Calculated properties

Q: What does r2SCAN+rVV10 give for a sheet of CoTe in P4/nmm (1 layer)?
A: The cleavage energy is 0.57 J/m².

Q: What does PBEsol give for a sheet of P?
A: The calculated max. energy gap near E_F is 0.685 eV and the calculated HOMO-LUMO energy gap ΔE_HL is 0.685 eV.

Q: What does TASK give for a (11-20)-oriented surface of Ca3SeC3 in P-6m2, no. 187 (10.1 Å slab)?
A: The calculated E_g^dir is 1.759 eV.

Task: estimate the PBEsol result for the point defect P_V in zircon-type neodymium vanadate (1-in-6 replacement).
Answer: spin polarization ratio near the Fermi energy 99.99 %, net spin magnetic moment per cell 18 Bohr magnetons and highest spin moment of any atom 2.884 Bohr magnetons

Q: What does r2SCAN+SOC give for the point defect Mg_In in PdAu2In in I-4m2, no. 119 (1-in-8 replacement)?
A: The ΔE_sub is -0.87 eV.

Q: What does HISS give for Hg3Zn2SeTe4 in Imm2, no. 44?
A: The calculated E_g^dir is 0.865 eV.

Q: What does r²SCAN give for the point defect S_Se in CsCuZnSe2 in Cmme, no. 67 (12.5% S doping) (remark: doubtful: the cells may differ in a second way, such as a distortion that only some of them made, so their differences needn't come from the stated change)?
A: The calculated max. energy gap near E_F is 2.341 eV and the calculated HOMO-LUMO energy gap ΔE_HL is 2.341 eV.

Q: What does r2SCAN+rVV10 give for Mn6SiGe in P4/mmm, no. 123 (remark: doubtful: the cells may be in different spin or electronic states, so their differences needn't come from the stated change)?
A: The average volume per atom is 12.4 Å^3/atom.

Q: What does optB86b-vdW give for I substituting for S (site 3 of 3) in TiSn3S7Se in R3m (1 in 14) (remark: doubtful: it includes the strain energy of another functional's geometry)?
A: The ΔE_sub is -0.09 eV.

Q: What does EAM (force field) give for Mg4Co in C2/c (remark: doubtful: it relaxed to a cell whose proportions differ from the given one's by over 8%)?
A: The compression modulus is 44 GPa.

Q: What does PBEsol give for Sc4RuCu2Ga in R-3m, no. 166?
A: The density of states within about 0.4 eV of the Fermi energy is 0.606 states/eV per atom.

Q: What does rev-vdW-DF2 give for the (010) surface of Sc2PdCuAl4 in Amm2 (10.3 Å film)?
A: The density of states within about 0.2 eV of the Fermi energy is 0.521 states/eV per atom.

Task: estimate the HSE06 result for a (11-20)-oriented surface of ScInAl in P-6m2, no. 187 (13.9 Å slab) (remark: doubtful: it includes the strain energy of another functional's geometry).
Answer: E_surf 0.88 J/m²

Q: What does r²SCAN give for the (010) surface of Pb4O2SBr2 in C2/m (4.1 Å film)?
A: The E_surf is 0.29 J/m².

Q: What does WC give for TiPd in P4/mmm?
A: The density of states within about 0.2 eV of the Fermi energy is 1.158 states/eV per atom and the avg. Fermi velocity v_F is 3.756 10⁵ m/s.

Q: What does r²SCAN give for SnGe2Si3N8 in Pm, no. 6?
A: The unit cell dimension a is 7.865 Å, the b is 3.040 Å and the cell length c is 7.985 Å.

Task: estimate the mBEEF result for a (11-20)-oriented surface of RbCrSe2 in R-3m, no. 166 (7.6 Å slab).
Answer: calculated band gap 0.65 eV

Task: estimate the r2SCAN+SOC result for a (001)-oriented surface of NbWB in Cmcm, no. 63 (6.3 Å slab).
Answer: density of states within about 0.2 eV of the Fermi energy 0.480 states/eV per atom

Q: What does PBEsol give for a (11-20)-oriented surface of Fe5Si in P-3m1, no. 164 (7.9 Å slab)?
A: The calculated band gap is 0.00 eV.

Task: estimate the vdW-DF3-opt1 result for a (001) film of TaNb11 (thickness ≈ 15 Å, W substituted for the outermost Nb).
Answer: density of states within about 0.2 eV of the Fermi energy 1.495 states/eV per atom

Task: estimate the PBEsol result for rubidium uranate in I4/mmm, no. 139.
Answer: average volume per atom 18.6 Å^3/atom

Task: estimate the r²SCAN result for the point defect Te_I in a sheet of AcFI2 (1-in-18 replacement).
Answer: unit cell dimension a 4.444 Å, separation of the outermost nuclei along the surface normal 4.676 Å, average bond length at the dopant site (6 nearest neighbors) 3.497 Å and per-atom area change ΔA/A_0 -0.362 %

Task: estimate the HSE06 result for Ga5N2P2As in Imm2.
Answer: calculated band gap 1.26 eV

Task: estimate the N12 result for a (100)-oriented surface of Mg2LaPt2 in I4/mmm, no. 139 (8.1 Å slab).
Answer: WF 3.23 eV